crystal & symmetry & case & theory & remark & result & expt. \\
\hline
TiAu2Sn & P4/mmm & - & HSE & - & lowest zone-centre optic mode frequency (negative when imaginary) 29.73 cm⁻¹ & - \\
Al$_{2}$AgCuTa$_{2}$ & C2/m & - & EAM (force field) & doubtful: it relaxed to a cell whose proportions differ from the given one's by over 8% & max. Γ phonon freq. (computed cell) 428.0 cm⁻¹; energy relative to the composition-weighted average of TaCuAl and TaAgAl in their Imma forms 15.38 meV/atom & - \\
In$_{2}$Zn$_{2}$CdO$_{6}$ & R3m & - & GGA-PBEsol & - & Debye characteristic temperature from elastic data 337.3 K & - \\
AlGa$_{4}$In$_{2}$N$_{7}$ & Imm2 & - & GFN1-xTB (tight binding) & - & bulk modulus K 93 GPa & - \\
BiAgF$_{4}$ & P4/mmm & - & GGA-PBEsol & - & formation energy -1.92 eV/atom & - \\
paramontroseite vanadium dioxide & - & -2.4% biaxial strain in the (010) plane & r²SCAN & without LO-TO splitting & top zone-centre optical mode 643 cm⁻¹ & unstrained VO2 (low-temperature phase, P21/c): highest zone-centre phonon 710 cm⁻¹ (infrared-active, E perpendicular to a_m, infrared spectroscopy) \\
BiLaCa$_{2}$O$_{6}$ & C2/m & on the lattice of Ca2LaNbO6 & r2SCAN+D3(BJ)-ATM & without LO-TO splitting & top zone-centre optical mode 699 cm⁻¹ & - \\
CuTa$_{2}$CS$_{2}$ & P3m1 & - & DFT-LDA & - & calculated energy band gap 0.00 eV & - \\
Nb$_{3}$HfN$_{4}$ & Pmm2 & - & GGA-PBEsol & - & Debye characteristic temperature from elastic data 660.9 K & - \\
InAl2P2As & Imm2 & - & PBE0-1/3 & - & calculated energy band gap 3.16 eV & - \\
ordered Si$_{0.5}$Ge$_{0.5}$ & P3m1 & +4.5% biaxial strain in the (0001) plane, other dimensions held & HSE & - & calculated energy band gap 0.47 eV & Si0.5Ge0.5 (alloy, amorphous): optical gap 1.43 eV (film, hydrogenated a-Si,Ge:H, about 50 at.% Ge, magnetron sputtered, Tauc plot) \\
RuPSe & P2$_{1}$/c & +2.25% biaxial strain in the (001) plane, other dimensions held & PET-OMat-S (machine-learned potential) & - & E(ε) − E(0) 20.21 meV/atom; direction-averaged in-plane stress σ$_{ip}$ (positive for tension) 8.093 GPa & - \\